Relaxed structures from a DFT study of these cases:
- a 2-atom Ni cluster on bare GaN(10-10)
- a single Ni adatom on bare GaN(10-10)
- a 3-atom Ni cluster on bare GaN(10-10)
- a 4-atom Ni cluster on bare GaN(10-10)
- a 5-atom Ni cluster on bare GaN(10-10)
- a 6-atom Ni cluster on bare GaN(10-10)

They can include metastable forms and reference structures, such as a clean host or a free molecule. Learned potentials proposed many of the starting structures, and made any amorphous part.

A slab (Ga48N48Ni4, net moment 4 μB), relaxed in r2SCAN+rVV10 with the first 48 atoms held:
100
Lattice="10.8451 0 0 -4.9375 9.0948 0 0 0 27.6" pbc="T T F"
N 8.517 0.959 2
N 0.464 2.475 2
N 3.256 3.991 2
N 6.048 5.507 2
N -2.005 7.022 2
N 0.787 8.538 2
Ga 1.319 0.9 2.248
Ga 4.111 2.416 2.248
Ga 6.903 3.932 2.248
Ga -1.15 5.448 2.248
Ga 1.642 6.964 2.248
Ga 4.434 8.479 2.248
Ga 6.825 0.746 2.797
Ga -1.228 2.262 2.797
Ga 1.564 3.778 2.797
Ga 4.356 5.293 2.797
Ga -3.697 6.809 2.797
Ga -0.904 8.325 2.797
N 3.105 0.939 2.882
N 5.898 2.455 2.882
N -2.156 3.97 2.882
N 0.637 5.486 2.882
N 3.429 7.002 2.882
N -4.624 8.518 2.882
N 7.118 0.207 4.729
N -0.935 1.723 4.729
N 1.857 3.238 4.729
N 4.649 4.754 4.729
N -3.404 6.27 4.729
N -0.612 7.786 4.729
Ga -0.011 0.02 4.779
Ga 2.781 1.536 4.779
Ga 5.573 3.052 4.779
Ga -2.48 4.567 4.779
Ga 0.312 6.083 4.779
Ga 3.105 7.599 4.779
N 1.699 0.199 5.649
Ga 8.215 1.514 5.622
N 4.491 1.715 5.649
Ga 0.162 3.03 5.622
N 7.284 3.231 5.649
Ga 2.955 4.546 5.622
N -0.77 4.747 5.649
Ga 5.747 6.062 5.622
N 2.023 6.263 5.649
Ga -2.306 7.578 5.622
N 4.815 7.778 5.649
Ga 0.486 9.093 5.622
Ga 1.399 0.758 7.513
N 8.52 0.961 7.461
Ga 4.185 2.267 7.508
N 0.45 2.468 7.495
Ga 6.988 3.789 7.508
N 3.25 3.984 7.483
Ga -1.074 5.303 7.514
N 6.058 5.508 7.483
Ga 1.709 6.829 7.492
N -1.992 7.03 7.495
Ga 4.511 8.35 7.492
N 0.783 8.536 7.461
Ga 6.795 0.802 8.337
Ga 4.356 5.295 8.341
N 3.088 0.968 8.416
Ga 9.571 2.28 8.392
N 5.87 2.504 8.388
Ga 1.545 3.793 8.356
N -2.17 4.001 8.416
N 0.636 5.511 8.413
Ga -3.699 6.834 8.356
N 3.431 6.997 8.374
Ga -0.895 8.374 8.392
N 6.2 8.532 8.414
N 7.127 0.188 10.097
Ga 3.097 7.613 10.189
Ga 0.041 0.037 10.301
N 9.904 1.693 10.27
Ga 5.622 2.963 10.338
N 1.879 3.212 10.272
N 4.662 4.732 10.269
Ga 0.27 6.048 10.301
N 7.452 6.237 10.272
N -0.584 7.775 10.27
Ga 2.847 1.486 10.361
Ga 8.372 4.484 10.362
Ga 0.075 3.154 10.889
Ga 2.889 4.663 10.905
Ga 5.685 6.181 10.905
Ga -2.362 7.718 10.889
N 1.706 0.195 11.149
N 4.53 1.675 11.142
N 7.296 3.176 11.143
N -0.769 4.739 11.149
N 2.007 6.278 11.149
N 4.81 7.8 11.149
Ga 5.477 0.055 11.164
Ga 8.139 1.5 11.164
Ni 1.885 7.475 12.63
Ni 3.871 8.554 12.63
Ni 6.861 0.677 13.165
Ni 2.75 8.249 14.579

A slab (Ga48N48Ni4, net moment 2 μB), relaxed in PBEsol with the first 48 atoms held:
100
Lattice="10.8451 0 0 -4.9375 9.0948 0 0 0 27.6" pbc="T T F"
N 8.517 0.959 2
N 0.464 2.475 2
N 3.256 3.991 2
N 6.048 5.507 2
N -2.005 7.022 2
N 0.787 8.538 2
Ga 1.319 0.9 2.248
Ga 4.111 2.416 2.248
Ga 6.903 3.932 2.248
Ga -1.15 5.448 2.248
Ga 1.642 6.964 2.248
Ga 4.434 8.479 2.248
Ga 6.825 0.746 2.797
Ga -1.228 2.262 2.797
Ga 1.564 3.778 2.797
Ga 4.356 5.293 2.797
Ga -3.697 6.809 2.797
Ga -0.904 8.325 2.797
N 3.105 0.939 2.882
N 5.898 2.455 2.882
N -2.156 3.97 2.882
N 0.637 5.486 2.882
N 3.429 7.002 2.882
N -4.624 8.518 2.882
N 7.118 0.207 4.729
N -0.935 1.723 4.729
N 1.857 3.238 4.729
N 4.649 4.754 4.729
N -3.404 6.27 4.729
N -0.612 7.786 4.729
Ga -0.011 0.02 4.779
Ga 2.781 1.536 4.779
Ga 5.573 3.052 4.779
Ga -2.48 4.567 4.779
Ga 0.312 6.083 4.779
Ga 3.105 7.599 4.779
N 1.699 0.199 5.649
Ga 8.215 1.514 5.622
N 4.491 1.715 5.649
Ga 0.162 3.03 5.622
N 7.284 3.231 5.649
Ga 2.955 4.546 5.622
N -0.77 4.747 5.649
Ga 5.747 6.062 5.622
N 2.023 6.263 5.649
Ga -2.306 7.578 5.622
N 4.815 7.778 5.649
Ga 0.486 9.093 5.622
Ga 1.401 0.757 7.52
N 8.522 0.962 7.461
Ga 4.181 2.27 7.51
N 0.457 2.471 7.494
Ga 6.987 3.793 7.51
N 3.252 3.987 7.487
Ga -1.075 5.301 7.52
N 6.054 5.508 7.487
Ga 1.712 6.827 7.502
N -1.998 7.026 7.494
Ga 4.511 8.346 7.502
N 0.782 8.535 7.461
Ga 6.792 0.806 8.329
N 3.091 0.971 8.431
Ga 9.579 2.284 8.387
N 5.869 2.507 8.394
Ga 1.551 3.792 8.368
N 8.67 4 8.431
Ga 4.355 5.297 8.36
N 0.636 5.508 8.423
Ga -3.702 6.828 8.368
N 3.43 6.999 8.398
Ga -0.902 8.369 8.387
N 6.203 8.53 8.423
N 7.127 0.19 10.085
Ga 3.095 7.616 10.232
Ga 0.052 0.035 10.316
N -0.919 1.698 10.254
Ga 5.624 2.958 10.344
N 1.892 3.216 10.289
N 4.663 4.729 10.291
Ga 0.266 6.039 10.316
N 7.441 6.228 10.289
N -0.6 7.758 10.254
Ga 2.861 1.488 10.385
Ga 8.362 4.474 10.385
Ga 0.083 3.161 10.891
Ga 2.885 4.68 10.937
Ga 5.672 6.194 10.937
Ga -2.373 7.715 10.891
Ga 5.463 0.013 11.131
Ga 8.182 1.489 11.131
N 1.715 0.201 11.173
N 4.555 1.664 11.179
N 7.291 3.15 11.179
N -0.779 4.734 11.173
N 1.986 6.29 11.195
N 4.812 7.824 11.195
Ni 1.843 7.555 12.587
Ni 3.829 8.633 12.587
Ni 6.746 0.891 12.961
Ni 2.562 8.599 14.466

A slab (Ga48N48Ni4, net moment 2 μB), relaxed in rev-vdW-DF2 with the first 48 atoms held:
100
Lattice="10.8451 0 0 -4.9375 9.0948 0 0 0 27.6" pbc="T T F"
N 8.517 0.959 2
N 0.464 2.475 2
N 3.256 3.991 2
N 6.048 5.507 2
N -2.005 7.022 2
N 0.787 8.538 2
Ga 1.319 0.9 2.248
Ga 4.111 2.416 2.248
Ga 6.903 3.932 2.248
Ga -1.15 5.448 2.248
Ga 1.642 6.964 2.248
Ga 4.434 8.479 2.248
Ga 6.825 0.746 2.797
Ga -1.228 2.262 2.797
Ga 1.564 3.778 2.797
Ga 4.356 5.293 2.797
Ga -3.697 6.809 2.797
Ga -0.904 8.325 2.797
N 3.105 0.939 2.882
N 5.898 2.455 2.882
N -2.156 3.97 2.882
N 0.637 5.486 2.882
N 3.429 7.002 2.882
N -4.624 8.518 2.882
N 7.118 0.207 4.729
N -0.935 1.723 4.729
N 1.857 3.238 4.729
N 4.649 4.754 4.729
N -3.404 6.27 4.729
N -0.612 7.786 4.729
Ga -0.011 0.02 4.779
Ga 2.781 1.536 4.779
Ga 5.573 3.052 4.779
Ga -2.48 4.567 4.779
Ga 0.312 6.083 4.779
Ga 3.105 7.599 4.779
N 1.699 0.199 5.649
Ga 8.215 1.514 5.622
N 4.491 1.715 5.649
Ga 0.162 3.03 5.622
N 7.284 3.231 5.649
Ga 2.955 4.546 5.622
N -0.77 4.747 5.649
Ga 5.747 6.062 5.622
N 2.023 6.263 5.649
Ga -2.306 7.578 5.622
N 4.815 7.778 5.649
Ga 0.486 9.093 5.622
Ga 1.402 0.755 7.539
N 8.521 0.963 7.477
Ga 4.184 2.265 7.529
N 0.456 2.472 7.509
Ga 6.99 3.788 7.529
N 3.252 3.986 7.501
Ga -1.074 5.299 7.539
N 6.054 5.508 7.501
Ga 1.712 6.824 7.519
N -1.998 7.027 7.508
Ga 4.513 8.344 7.519
N 0.781 8.537 7.477
Ga 6.797 0.797 8.371
Ga 9.582 2.28 8.422
N 5.87 2.504 8.432
Ga 1.553 3.789 8.402
Ga 4.357 5.292 8.391
Ga -3.7 6.825 8.402
N 3.43 6.999 8.426
Ga -0.901 8.365 8.422
N 3.09 0.972 8.469
N 8.67 4.001 8.469
N 0.636 5.509 8.46
N 6.202 8.531 8.459
N 7.128 0.188 10.146
N 9.922 1.697 10.303
N 1.889 3.216 10.334
N 4.662 4.731 10.333
N 7.442 6.231 10.334
Ga 3.1 7.607 10.271
N -0.597 7.762 10.303
Ga 0.049 0.029 10.367
Ga 2.858 1.486 10.439
Ga 5.624 2.959 10.394
Ga 8.365 4.476 10.439
Ga 0.272 6.038 10.367
Ga 0.085 3.152 10.981
Ga 2.892 4.668 11.026
Ga 5.679 6.181 11.026
Ga -2.366 7.709 10.981
Ga 5.466 0.012 11.213
N 1.709 0.202 11.249
Ga 8.181 1.486 11.214
N -0.777 4.74 11.249
N 4.55 1.67 11.25
N 7.289 3.158 11.25
N 1.994 6.296 11.261
N 4.803 7.821 11.261
Ni 1.836 7.535 12.702
Ni 3.85 8.628 12.702
Ni 6.739 0.903 13.087
Ni 2.564 8.596 14.604

A slab (Ga48N48Ni6), relaxed in r2SCAN+rVV10 with the first 48 atoms held:
102
Lattice="10.8451 0 0 -4.9375 9.0948 0 0 0 27.6" pbc="T T F"
N 8.517 0.959 2
N 0.464 2.475 2
N 3.256 3.991 2
N 6.048 5.507 2
N -2.005 7.022 2
N 0.787 8.538 2
Ga 1.319 0.9 2.248
Ga 4.111 2.416 2.248
Ga 6.903 3.932 2.248
Ga -1.15 5.448 2.248
Ga 1.642 6.964 2.248
Ga 4.434 8.479 2.248
Ga 6.825 0.746 2.797
Ga -1.228 2.262 2.797
Ga 1.564 3.778 2.797
Ga 4.356 5.293 2.797
Ga -3.697 6.809 2.797
Ga -0.904 8.325 2.797
N 3.105 0.939 2.882
N 5.898 2.455 2.882
N -2.156 3.97 2.882
N 0.637 5.486 2.882
N 3.429 7.002 2.882
N -4.624 8.518 2.882
N 7.118 0.207 4.729
N -0.935 1.723 4.729
N 1.857 3.238 4.729
N 4.649 4.754 4.729
N -3.404 6.27 4.729
N -0.612 7.786 4.729
Ga -0.011 0.02 4.779
Ga 2.781 1.536 4.779
Ga 5.573 3.052 4.779
Ga -2.48 4.567 4.779
Ga 0.312 6.083 4.779
Ga 3.105 7.599 4.779
N 1.699 0.199 5.649
Ga 8.215 1.514 5.622
N 4.491 1.715 5.649
Ga 0.162 3.03 5.622
N 7.284 3.231 5.649
Ga 2.955 4.546 5.622
N -0.77 4.747 5.649
Ga 5.747 6.062 5.622
N 2.023 6.263 5.649
Ga -2.306 7.578 5.622
N 4.815 7.778 5.649
Ga 0.486 9.093 5.622
Ga 1.402 0.768 7.493
N 8.509 0.95 7.457
Ga 4.184 2.28 7.511
N 0.476 2.476 7.457
Ga 6.961 3.79 7.486
N 3.249 3.997 7.499
Ga -1.063 5.322 7.486
N 6.048 5.508 7.489
Ga 1.717 6.828 7.511
N -2.006 7.024 7.489
Ga 4.5 8.338 7.493
N 0.786 8.548 7.499
Ga -1.237 2.279 8.332
N -2.164 3.986 8.326
Ga 6.833 0.788 8.394
N 3.085 0.961 8.414
N 5.884 2.49 8.415
Ga 1.524 3.794 8.394
Ga 4.35 5.325 8.387
N 0.614 5.517 8.415
Ga -3.705 6.825 8.384
N 3.421 7.031 8.414
Ga -0.928 8.348 8.387
N -4.625 8.519 8.368
N -0.918 1.692 10.099
Ga -0.001 0.001 10.193
Ga -2.424 4.464 10.166
N 7.148 0.203 10.266
Ga 2.819 1.539 10.304
Ga 5.57 3.024 10.318
N 1.843 3.211 10.266
N 4.656 4.756 10.284
Ga 0.337 6.071 10.318
N -3.38 6.227 10.252
Ga 3.081 7.57 10.304
N -0.617 7.781 10.284
Ga 5.371 0.151 10.885
Ga 2.855 4.673 10.885
N 7.315 3.166 11.067
N -0.732 4.685 11.068
N 1.683 0.231 11.152
Ga 8.324 1.484 11.218
N 4.492 1.721 11.154
Ga 0.128 2.923 11.218
Ga 5.68 6.134 11.172
N 2.017 6.266 11.154
Ga -2.331 7.673 11.172
N 4.797 7.809 11.153
Ni -3.12 5.746 12.194
Ni 0.787 0.983 12.656
Ni 4.655 8.971 12.656
Ni 7.64 3.503 12.863
Ni -1.19 4.596 12.863
Ni -1.206 2.224 13.141

A slab (Ga48N48Ni6), relaxed in PBEsol with the first 48 atoms held:
102
Lattice="10.8451 0 0 -4.9375 9.0948 0 0 0 27.6" pbc="T T F"
N 8.517 0.959 2
N 0.464 2.475 2
N 3.256 3.991 2
N 6.048 5.507 2
N -2.005 7.022 2
N 0.787 8.538 2
Ga 1.319 0.9 2.248
Ga 4.111 2.416 2.248
Ga 6.903 3.932 2.248
Ga -1.15 5.448 2.248
Ga 1.642 6.964 2.248
Ga 4.434 8.479 2.248
Ga 6.825 0.746 2.797
Ga -1.228 2.262 2.797
Ga 1.564 3.778 2.797
Ga 4.356 5.293 2.797
Ga -3.697 6.809 2.797
Ga -0.904 8.325 2.797
N 3.105 0.939 2.882
N 5.898 2.455 2.882
N -2.156 3.97 2.882
N 0.637 5.486 2.882
N 3.429 7.002 2.882
N -4.624 8.518 2.882
N 7.118 0.207 4.729
N -0.935 1.723 4.729
N 1.857 3.238 4.729
N 4.649 4.754 4.729
N -3.404 6.27 4.729
N -0.612 7.786 4.729
Ga -0.011 0.02 4.779
Ga 2.781 1.536 4.779
Ga 5.573 3.052 4.779
Ga -2.48 4.567 4.779
Ga 0.312 6.083 4.779
Ga 3.105 7.599 4.779
N 1.699 0.199 5.649
Ga 8.215 1.514 5.622
N 4.491 1.715 5.649
Ga 0.162 3.03 5.622
N 7.284 3.231 5.649
Ga 2.955 4.546 5.622
N -0.77 4.747 5.649
Ga 5.747 6.062 5.622
N 2.023 6.263 5.649
Ga -2.306 7.578 5.622
N 4.815 7.778 5.649
Ga 0.486 9.093 5.622
Ga 1.402 0.766 7.5
N 8.507 0.946 7.456
Ga 4.185 2.278 7.518
N 0.48 2.477 7.456
Ga 6.959 3.792 7.489
N 3.25 3.997 7.502
Ga -1.063 5.324 7.489
N 6.047 5.51 7.493
Ga 1.717 6.826 7.518
N -2.007 7.025 7.493
Ga 4.501 8.336 7.5
N 0.786 8.547 7.502
Ga -1.237 2.278 8.321
N -2.163 3.985 8.329
Ga 6.833 0.785 8.402
N 3.085 0.961 8.427
N 5.888 2.492 8.43
Ga 1.527 3.792 8.402
Ga 4.35 5.324 8.398
N 0.61 5.515 8.43
Ga -3.708 6.829 8.393
N 3.421 7.031 8.427
Ga -0.927 8.347 8.398
N -4.627 8.522 8.385
N -0.919 1.692 10.085
Ga -2.421 4.46 10.171
Ga -4.937 9.093 10.222
N 7.151 0.203 10.275
Ga 2.823 1.538 10.322
Ga 5.566 3.023 10.336
N 1.842 3.208 10.275
N 4.656 4.752 10.294
Ga 0.34 6.074 10.335
N -3.379 6.224 10.256
Ga 3.08 7.565 10.322
N -0.614 7.779 10.294
Ga 5.371 0.153 10.893
Ga 2.853 4.674 10.893
N 7.323 3.157 11.094
N -0.729 4.674 11.094
N 1.695 0.231 11.19
Ga 8.342 1.472 11.216
N 4.494 1.722 11.177
Ga 0.129 2.901 11.216
Ga 5.683 6.128 11.189
N 2.015 6.265 11.177
Ga -2.328 7.667 11.189
N 4.791 7.8 11.19
Ni -3.104 5.718 12.151
Ni 0.734 0.994 12.604
Ni 4.673 9.021 12.604
Ni 7.661 3.491 12.851
Ni -1.193 4.572 12.851
Ni -1.205 2.22 13.151

A slab (Ga48N48Ni6), relaxed in rev-vdW-DF2 with the first 48 atoms held:
102
Lattice="10.8451 0 0 -4.9375 9.0948 0 0 0 27.6" pbc="T T F"
N 8.517 0.959 2
N 0.464 2.475 2
N 3.256 3.991 2
N 6.048 5.507 2
N -2.005 7.022 2
N 0.787 8.538 2
Ga 1.319 0.9 2.248
Ga 4.111 2.416 2.248
Ga 6.903 3.932 2.248
Ga -1.15 5.448 2.248
Ga 1.642 6.964 2.248
Ga 4.434 8.479 2.248
Ga 6.825 0.746 2.797
Ga -1.228 2.262 2.797
Ga 1.564 3.778 2.797
Ga 4.356 5.293 2.797
Ga -3.697 6.809 2.797
Ga -0.904 8.325 2.797
N 3.105 0.939 2.882
N 5.898 2.455 2.882
N -2.156 3.97 2.882
N 0.637 5.486 2.882
N 3.429 7.002 2.882
N -4.624 8.518 2.882
N 7.118 0.207 4.729
N -0.935 1.723 4.729
N 1.857 3.238 4.729
N 4.649 4.754 4.729
N -3.404 6.27 4.729
N -0.612 7.786 4.729
Ga -0.011 0.02 4.779
Ga 2.781 1.536 4.779
Ga 5.573 3.052 4.779
Ga -2.48 4.567 4.779
Ga 0.312 6.083 4.779
Ga 3.105 7.599 4.779
N 1.699 0.199 5.649
Ga 8.215 1.514 5.622
N 4.491 1.715 5.649
Ga 0.162 3.03 5.622
N 7.284 3.231 5.649
Ga 2.955 4.546 5.622
N -0.77 4.747 5.649
Ga 5.747 6.062 5.622
N 2.023 6.263 5.649
Ga -2.306 7.578 5.622
N 4.815 7.778 5.649
Ga 0.486 9.093 5.622
Ga 1.405 0.764 7.516
N 8.508 0.949 7.473
Ga 4.188 2.277 7.537
N 0.477 2.477 7.473
Ga 6.962 3.787 7.508
N 3.248 3.997 7.517
Ga -1.061 5.319 7.509
N 6.047 5.509 7.508
Ga 1.717 6.823 7.536
N -2.006 7.025 7.508
Ga 4.501 8.332 7.516
N 0.786 8.548 7.517
Ga 6.835 0.782 8.436
Ga -1.234 2.272 8.365
Ga 1.529 3.789 8.436
N -2.164 3.986 8.371
Ga 4.351 5.319 8.431
Ga -3.704 6.822 8.428
Ga -0.923 8.343 8.431
N -4.625 8.52 8.411
N 3.087 0.962 8.461
N 5.888 2.493 8.469
N 0.61 5.515 8.469
N 3.42 7.03 8.461
N -0.917 1.69 10.145
Ga -2.423 4.463 10.226
N 7.152 0.205 10.323
N 1.839 3.208 10.323
N 4.655 4.75 10.338
N -3.379 6.224 10.312
N -0.612 7.779 10.338
Ga -4.933 9.086 10.255
Ga 2.824 1.535 10.369
Ga 5.573 3.021 10.391
Ga 0.338 6.066 10.391
Ga 3.082 7.563 10.369
Ga 5.376 0.146 10.98
Ga 2.856 4.666 10.98
N 1.687 0.231 11.243
N 7.328 3.164 11.177
N -0.737 4.673 11.176
N 4.795 7.806 11.243
Ga 8.344 1.468 11.292
N 4.49 1.727 11.254
Ga 0.131 2.897 11.292
Ga 5.68 6.121 11.264
N 2.013 6.27 11.253
Ga -2.319 7.665 11.264
Ni -3.113 5.733 12.259
Ni 0.763 0.98 12.712
Ni 4.669 8.989 12.712
Ni 7.639 3.492 12.963
Ni -1.182 4.591 12.963
Ni -1.202 2.215 13.257
